Q: What does r²SCAN give for tetragonal Ba6Ga2O10 in I4/m?
A: The compression modulus is 70 GPa.

Q: What does r2SCAN+rVV10 give for orthorhombic Cu3Sn (001)/hexagonal WC (10-10)?
A: The work of separation per unit area is 2.47 J/m2, the shortest nearest-neighbour distance across the interface is 1.97 Å and the ΔΦ (film relative to the substrate) is -0.914 eV.

Q: What does r²SCAN give for hexagonal Rh6LaSb4 in P-6m2 (partner: MgO(001))?
A: The Wad on MgO(001) (r2SCAN) is 0.33 J/m2 and the r2SCAN ratio of work of adhesion on MgO(001) to work of cohesion is 0.12.

Q: What does r2SCAN+rVV10 give for tetragonal TaAs (001)/face-centered cubic Au (111)?
A: The work of separation per unit area is 1.71 J/m2, the shortest nearest-neighbour distance across the interface is 2.70 Å and the ΔΦ (film relative to the substrate) is -0.860 eV.

Q: What does r2SCAN+rVV10 give for cubic CdSe (110)/zircon-type ZrSiO4 (100)?
A: The work of separation per unit area is 0.760 J/m2, the shortest nearest-neighbour distance across the interface is 2.26 Å and the interface dipole Δ is -0.0670 eV.

Task: estimate the r2SCAN+rVV10 result for tetragonal PrSF (001)/cubic BaSnO3 (100).
Answer: work of separation per unit area 1.27 J/m2, shortest nearest-neighbour distance across the interface 2.47 Å and interface dipole Δ 0.631 eV

Task: estimate the r2SCAN+rVV10 with HSE06 band edges result for cubic ZnS (111)A on top of tetragonal TeO2 (110).
Answer: valence band discontinuity ΔEv (positive if higher in the film) -0.428 eV and conduction band discontinuity ΔEc (positive if higher in the film) -1.15 eV

Q: What does r2SCAN+rVV10 with HSE06 band edges give for face-centered cubic Rh (100)/tetragonal Ba4As2O (001) (remark: this method failed a lab check: a barrier's change between two metals on one substrate)?
A: The electron Schottky barrier is 0.110 eV and the hole Schottky barrier is 1.02 eV.

Task: estimate the HSE06 + SOC result for the junction between Si and Si1−xGex (x = 0.96875), (001) orientation, at the in-plane lattice constant of Si0.6875Ge0.3125.
Answer: conduction band discontinuity ΔEc (positive if higher in the second layer) 0.570 eV, valence band discontinuity ΔEv (positive if higher in the first layer) -0.853 eV, calculated bandgap of the first layer 0.918 eV and calculated bandgap of the second layer 0.635 eV

Q: What does r2SCAN+rVV10 with HSE06 band edges give for cubic SrMg (100)/rhombohedral RbSmO2 (10-14), fit 3 (remark: this method failed a lab check: a barrier's change between two metals on one substrate; 4f levels left out)?
A: The electron Schottky barrier is 1.10 eV and the hole Schottky barrier is 3.78 eV.

Q: What does r2SCAN+rVV10 give for Td-TaIrTe4 (001)/orthorhombic CdP2 (100) (remark: this method failed a lab check: work of separation)?
A: The work of separation per unit area is 0.399 J/m2.

Q: What does r2SCAN+rVV10 give for cubic TiW (100) [bcc (100)]/CuAu-type NbIr (110)?
A: The work of separation per unit area is 4.72 J/m2, the shortest nearest-neighbour distance across the interface is 2.40 Å and the ΔΦ (film relative to the substrate) is -0.632 eV.

Q: What does r2SCAN+rVV10 give for orthorhombic Cu2ZnSiS4 (010)/matlockite-type BaHCl (001)?
A: The work of separation per unit area is 0.282 J/m2, the shortest nearest-neighbour distance across the interface is 2.45 Å and the interface dipole Δ is 0.138 eV.

Task: estimate the r2SCAN+rVV10 result for P4/mmm SrNb4O6(001) on Fd-3m C(110), fit 3.
Answer: shortest nearest-neighbour distance across the interface 2.14 Å

Task: estimate the r2SCAN+rVV10 with HSE06 band edges result for orthorhombic Te2SO7 (110) on top of hexagonal SrAgP (10-12).
Answer: valence band discontinuity ΔEv (positive if higher in the film) -3.65 eV and conduction band discontinuity ΔEc (positive if higher in the film) 0.228 eV

Task: estimate the r2SCAN+rVV10 result for cubic TmAu (110)/cubic CuI (110) (remark: this method failed a lab check: work of separation).
Answer: work of separation per unit area 1.25 J/m2